First-principles data

At the DFT (PBEsol) level, a lone Mg adatom at a step of Ta(110) whose edge runs along a close-packed row (remark: the same calculation in r2SCAN+rVV10 missed its lab check on metal adatoms) shows an adsorption energy at the step foot, relative to the free atom (negative = bound) of -2.558 eV.
At the r2SCAN+rVV10 level, a single Cr adatom at a close-packed step of Ni(100) (remark: this method missed its lab check on metal adatoms) shows an adsorption energy at the step foot, relative to the free atom (negative = bound) of -3.425 eV.
At the r2SCAN+rVV10 level, a lone Ni adatom at a step of Nb(110) whose edge runs along a close-packed row (remark: this method missed its lab check on metal adatoms; the program warned about an electronic state; the slab's magnetism may be an artefact) shows an adsorption energy at the step foot, relative to the free atom (negative = bound) of -5.032 eV.
At the RPBE level, an adsorbed Pt monomer at a type-B step (triangular microfacet) on Al(111) (remark: the same calculation in r2SCAN+rVV10 missed its lab check on metal adatoms; the adatom is metastable, as it's lower once it enters or rearranges the surface) shows an adsorption energy at the step foot, relative to the free atom (negative = bound) of -6.550 eV.
According to RPBE, a single Sb adatom at an A step (with a square microfacet) of Zn(0001) (remark: not checked against measurements) has an adsorption energy at the step foot, relative to the free atom (negative = bound) of -2.714 eV.
According to RPBE, the isolated Cr adatom on Rh(111) at an A step (square microfacet) (remark: the same calculation in r2SCAN+rVV10 missed its lab check on metal adatoms) has an adsorption energy at the step foot, relative to the free atom (negative = bound) of -3.622 eV.
According to DFT (PBEsol), a single In adatom at a B step (with a triangular microfacet) of Au(111) (remark: the same calculation in r2SCAN+rVV10 missed its lab check on metal adatoms) has an adsorption energy at the step foot, relative to the free atom (negative = bound) of -3.674 eV.
At the RPBE level, the isolated Pd adatom on Ir(111) at an A step (square microfacet) (remark: the same calculation in r2SCAN+rVV10 missed its lab check on metal adatoms) shows an adsorption energy at the step foot, relative to the free atom (negative = bound) of -3.711 eV.
According to RPBE, the isolated Ni adatom on Pd(111) at an A step (square microfacet) (remark: the same calculation in r2SCAN+rVV10 missed its lab check on metal adatoms; the slab's magnetism may be an artefact) has an adsorption energy at the step foot, relative to the free atom (negative = bound) of -3.687 eV.
At the RPBE level, a single Zr adatom at an A step (with a square microfacet) of Ag(111) (remark: the same calculation in r2SCAN+rVV10 missed its lab check on metal adatoms; the adatom is metastable, as it's lower once it enters or rearranges the surface; functionals disagree on its spin) shows an adsorption energy at the step foot, relative to the free atom (negative = bound) of -3.478 eV.
According to RPBE, an adsorbed Au monomer at a type-B step (triangular microfacet) on Re(0001) (remark: the same calculation in r2SCAN+rVV10 missed its lab check on metal adatoms) has an adsorption energy at the step foot, relative to the free atom (negative = bound) of -3.111 eV.
At the DFT (PBEsol) level, the isolated Zr adatom on Hf(0001) at an A step (square microfacet) (remark: the same calculation in r2SCAN+rVV10 missed its lab check on metal adatoms) shows an adsorption energy at the step foot, relative to the free atom (negative = bound) of -6.497 eV.
At the r2SCAN+rVV10 level, the isolated Mo adatom on Os(0001) at an A step (square microfacet) (remark: this method missed its lab check on metal adatoms) shows an adsorption energy at the step foot, relative to the free atom (negative = bound) of -6.532 eV.
According to DFT (PBEsol), the isolated Cr adatom on Cu(111) at an A step (square microfacet) (remark: the same calculation in r2SCAN+rVV10 missed its lab check on metal adatoms) has an adsorption energy at the step foot, relative to the free atom (negative = bound) of -3.242 eV.
According to r2SCAN+rVV10, a lone Hf adatom at a step of V(110) whose edge runs along a close-packed row (remark: this method missed its lab check on metal adatoms) has an adsorption energy at the step foot, relative to the free atom (negative = bound) of -6.582 eV.